{"compound": "Ba2Fe3O6Te", "space_group": "Fmm2", "method": "r2SCAN", "volumetric mass density [g/cm3]": 4.39, "decomposition energy ΔEd (compound minus competing phases) [meV/atom]": 19, "atomization energy per atom [eV atom⁻¹]": 5.18}
{"compound": "Rb2NaInSb2", "space_group": "Ibam", "method": "PBE", "heat of formation [eV atom⁻¹]": -0.47}
{"compound": "InSeCl", "space_group": "P-3m1", "method": "r2SCAN+rVV10", "heat of formation [eV atom⁻¹]": -1.00}
{"compound": "ThMnRhP2", "space_group": "P42/mmc", "method": "r2SCAN", "site magnetic moment (max.) [μ_B]": 3.44, "magnetization [T]": 0.00, "magnitude of the spin polarization at the Fermi level [%]": 0.0, "magnetic energy difference ΔE = E_other − EFM (lowest-energy other order) [meV per magnetic atom]": -89}
{"compound": "Na2CaCuH5", "space_group": "I4/mcm", "method": "r2SCAN", "magnetic moment per atom [μ_B/atom]": 0.00}
{"compound": "Mg3CdSe4", "space_group": "P-43m", "method": "HSE06", "theoretical energy gap [eV]": 3.03}
{"compound": "ThAsN", "space_group": "I4/mmm", "system": "no spin", "method": "r2SCAN+rVV10", "volumetric mass density [g/cm3]": 8.51, "atomization energy per atom [eV atom⁻¹]": 6.27, "DOS at EF [per eV per atom]": 0.241}
{"compound": "Ta2Nb3Si3B", "space_group": "P63/mcm", "method": "PBE", "volumetric mass density [g/cm3]": 9.13, "decomposition energy ΔEd (compound minus competing phases) [meV/atom]": 11, "atomization energy per atom [eV atom⁻¹]": 7.03, "DOS at EF [per eV per atom]": 0.42}
{"compound": "SrSnN2", "space_group": "Pna21", "method": "HSE06", "theoretical minimum vertical gap between the valence and conduction bands [eV]": 2.42}
{"compound": "Ca2Fe2O5", "space_group": "C2", "method": "r2SCAN+U", "site magnetic moment (max.) [μ_B]": 3.64, "magnetization [T]": 0.00, "magnetic energy difference ΔE = E_other − EFM (lowest-energy other order) [meV per magnetic atom]": -206, "expt.": "Ca2Fe2O5 (Pnma): ordered moment 4.5 μB (for Fe, 4.2 K)"}
{"compound": "1T-VTe2", "space_group": "P-3m1", "system": "double counting: fixed, kelvin: 600", "method": "PBEsol+DMFT at 600 K with a fixed double counting, paramagnetic", "DMFT gap in the paramagnetic phase [eV]": 0.0, "correlation-induced mass enhancement calculated with DMFT": 1.8, "γ per formula unit (DMFT) [mJ/(mol K²)]": 13.1, "largest persistent on-site moment along one axis in the paramagnetic DMFT solution [μ_B]": 0.8, "largest single-axis instantaneous local moment from dynamical mean-field theory [μ_B]": 2.08}
{"compound": "YAcNb2O8", "space_group": "C2", "method": "r2SCAN", "V/N [A^3/atom]": 13.7}
{"compound": "GdBeGe", "space_group": "P-6m2", "method": "r2SCAN", "volumetric mass density [g/cm3]": 7.16, "atomization energy per atom [eV atom⁻¹]": 4.61, "DOS at EF [per eV per atom]": 0.429}
{"compound": "K2Cd3Bi4", "space_group": "Cmce", "method": "r2SCAN+rVV10", "magnetic moment per atom [μ_B/atom]": 0.00}
{"compound": "ThTiO4", "space_group": "I41/a", "method": "r2SCAN", "ion-clamped dielectric constant (r²SCAN)": 4.79}
{"compound": "cubic perovskite TlMnCl3", "space_group": "Pm-3m", "method": "r2SCAN", "bulk modulus K [GPa]": 39}
{"compound": "MnV2O6", "space_group": "C222", "method": "r2SCAN", "magnetic moment per atom [μ_B/atom]": 0.00}
{"compound": "Ra2TiPoO6", "space_group": "I4mm", "method": "r2SCANh", "V/N [A^3/atom]": 15.5}
{"compound": "NiBeB", "space_group": "Cmcm", "method": "PBE", "heat of formation [eV atom⁻¹]": -0.17}
{"compound": "LiInCl2", "space_group": "I4/mcm", "method": "r2SCAN+rVV10", "volumetric mass density [g/cm3]": 3.50, "decomposition energy ΔEd (compound minus competing phases) [meV/atom]": 53, "atomization energy per atom [eV atom⁻¹]": 3.24}
{"compound": "WTe2", "space_group": "P-3m1", "system": "species: O2", "method": "r2SCAN+rVV10", "energy released on O2 uptake [eV per molecule]": 6.10, "first-step gravimetric O2 capacity [%]": 7.3}
{"compound": "Ti2TcMn", "space_group": "Fm-3m", "method": "PBEsol", "theoretical energy gap [eV]": 0.00}
{"compound": "Mg2NiMnO4", "space_group": "P4/mmm", "method": "PBE", "V/N [A^3/atom]": 9.8}
{"compound": "HeMnF3", "space_group": "I4/mcm", "method": "r2SCAN+U", "magnetic moment per atom [μ_B/atom]": 0.80}